Computed values

At the LDA level, Mg6CuSn (space group Amm2) shows a density of states within about 0.4 eV of the Fermi level of 0.349 states/eV per atom.

According to PBE0@PBE, HfSnS3Se (space group P3m1) has a calculated widest gap near the Fermi level of 1.980 eV and a calculated gap between filled and empty levels of 1.980 eV.

According to PET-MAD-S 1.6 (machine-learned potential), Zn at the Sn position (ZnSn) in cubic Nb₆SnPb (space group Pm3̄) (1 of 4 replaced) has a substitution energy of 0.9 eV.

At the PBEsol level, the (001) cubic tellurium surface (space group Pm3̄m) (thickness t = 12.8 Å) shows a density of states within about 0.2 eV of the Fermi level of 0.558 states/eV per atom.